Simulation summary

We ran HSE on Al6CuPtCo [P4mm] and found that its calculated band gap is 0.00 eV.
We ran PET-MAD-S 1.6 (machine-learned potential) on CdPd7 [Fm-3m] and found that its average volume per atom is 15.3 Å³/atom.
When InSbS2 [R3m] is calculated with LDA, the average volume per atom is 24.1 Å³/atom.
When LuSbO4 [I4_1/a] is calculated with HSE, the calculated minimum direct band gap is 4.322 eV.
We ran r²SCAN on AgPtK5O2 [P4/mmm] and found that its Hill shear modulus is 13.08 GPa, its VRH Young's modulus is 33.15 GPa, its second-order elastic constant C11 is 49.53 GPa, its second-order elastic constant C12 is 5.73 GPa, its second-order elastic constant C13 is 8.60 GPa and its second-order elastic constant C33 is 72.60 GPa.
We ran BEEF-vdW on Cu2HfSSe2 [C2/m] (-1.2% uniaxial strain along [010]) and found that its average volume per atom is 20.9 Å³/atom.
We ran OFR2 on Zn3Co2MgSi2 [P3m1] (constrained to the MgRh2Zn3Si2 lattice) and found that its electronic DOS in a window of about ±0.2 eV centered on the Fermi energy is 0.368 states/eV per atom.
When BiGa2MnO8 [Cmmm] (constrained to the MnGa2SbO8 lattice) is calculated with optB86b-vdW+U, the electronic DOS in a window of about ±0.4 eV centered on the Fermi energy is 0.317 states/eV per atom, the spin polarization ratio near the Fermi energy is 61.51 % and the highest spin magnetic moment among all atomic sites is 2.840 μ_B.
When ZrHfSeTe5 [Pm] is calculated with HSE06+D3(BJ), the electronic DOS in a window of about ±0.2 eV centered on the Fermi energy is 0.138 states/eV per atom.
We ran PET-OMat-S (machine-learned potential) on Ga2NbV2 [P4/mbm] and found that its bulk modulus B_0 is 156 GPa.
We ran HSE on titanium monosilicide [Cmmm] (uniaxial strain ∥ [001]: +1%) and found that its electronic DOS in a window of about ±0.2 eV centered on the Fermi energy is 0.388 states/eV per atom, its mean carrier speed at the Fermi energy is 5.500 10⁵ m/s, its E_strained − E_unstrained is 0.476 meV/atom and its uniaxial stress (+ tensile, − compressive) is 1.257 GPa.
When delafossite CuLaO2 [R-3m] (+3% (11-20) biaxial strain) is calculated with r²SCAN, the E_strained − E_unstrained is 19.11 meV/atom and the direction-averaged in-plane stress σ_ip (positive for tension) is 5.512 GPa.
When SnHgSeTe [R3m] is calculated with rVV10, the lowest zone-center optical phonon frequency (negative if imaginary) is 57.49 cm-1.
We ran HSE on Pb2SnZnS4 [Pm] (at 2 GPa) and found that its maximum first-shell Pb–neighbour separation r_max is 3.340 Å and its ΔV/V is -8.466 %.
We ran HSE on zinc-blende indium nitride (under +6.75% shear between [110] and [001]) and found that its calculated minimum direct band gap is 0.357 eV, its E_strained − E_unstrained is 21.16 meV/atom and its shear stress τ is 6.364 GPa. As measured, unstrained InN (zincblende, F-43m) has a band gap of 0.61 eV (direct).
We ran optB88-vdW on Pt2NiAuAl6 [P3m1] and found that its electronic DOS in a window of about ±0.2 eV centered on the Fermi energy is 0.194 states/eV per atom.